Simulation summary

BaAg₂AuZn in I4mm, No. 107
functional: HSE06
calculated band gap E_g: 0.00 eV

ZrIr₂Li in P4/mmm, No. 123
functional: r2SCAN
ab-plane electron-phonon resistivity at 300 K: 17.34 μΩ·cm
phonon contribution to the c-axis resistivity at 300 K: 32.96 μΩ·cm
electron-phonon coupling strength λ: 0.595
electron mean free path λ (300 K): 6.724 nm

CdZnSn₂O₆ in R3, No. 146
functional: HSE06+BSE
index of refraction at 589 nm (excitons included): 2.112

RaSrMgMoO6 in F-43m, on the lattice of BaSrMgMoO6
functional: r2SCAN+D3(BJ)
remark: without LO-TO splitting
maximum zone-center phonon frequency (no LO-TO splitting): 817 cm^-1

Na₆OTe₂ in Fm-3m, No. 225
functional: PBEsol
VRH Poisson's ratio: 0.262
polycrystalline longitudinal elastic wave velocity v_l: 3.381 km s⁻¹
isotropic aggregate V_S: 1.919 km s⁻¹
Debye temperature derived from elastic moduli: 218.8 K

Ga₂AlPN₂ in Imm2, No. 44
functional: r2SCAN
volumetric mass density: 4.523 g/cc
mean distance to the closest neighbouring atom: 2.025 angstrom
cell parameter a: 3.402 angstrom
b-axis lattice constant: 3.423 angstrom
c: 14.22 angstrom
mean bond length between the N site and its 4 nearest neighbours: 1.994 angstrom

LaNiAl3 in I-4m2, on the lattice of LaNiGa3
functional: AM05
N(E) within ~0.2 eV of E_F: 0.555 states/eV per atom

Ga₇AlAs₇Bi in R3m, No. 160
functional: PET-MAD-S 1.6+D3(BJ) (machine-learned potential)
bulk elastic modulus: 62 GPa

MgRh₂AgB in P4/mmm, No. 123
functional: PBEsol
lowest ω_opt(Γ) (< 0 if imaginary): 78.15 cm^-1

Cd₂GeSiAs₄ in I-4, No. 82
functional: HSE06
remark: without LO-TO splitting
maximum zone-center phonon frequency (no LO-TO splitting): 385 cm^-1

BaSr₃Cl₄I₄ in I4mm, No. 107
functional: HSE06
remark: without LO-TO splitting
maximum zone-center phonon frequency (no LO-TO splitting): 157 cm^-1

Sr3Sc2O5Se in P4/mmm
functional: r2SCAN
remark: doubtful: two programs disagree under PBEsol
birefringence n_∥ − n_⊥ relative to the optic axis: -0.005

Mg₂Y₃Ag in P4/mmm, No. 123
functional: PBEsol
lowest ω_opt(Γ) (< 0 if imaginary): 73.94 cm^-1
ab-plane electron-phonon resistivity at 300 K: 49.67 μΩ·cm
phonon contribution to the c-axis resistivity at 300 K: 59.65 μΩ·cm
electron-phonon coupling strength λ: 0.375
electron mean free path λ (300 K): 3.611 nm

KH₂PO₃S in Cm, No. 8
functional: MACE-MPA-0 (machine-learned potential)
formation enthalpy: -1.65 eV per atom

SrPdAg₄ in F-43m, No. 216
functional: PBEsol
formation enthalpy: -0.16 eV per atom

Cd₆SeS₅ in P-62m, No. 189
functional: HSE06
calculated band gap E_g: 1.46 eV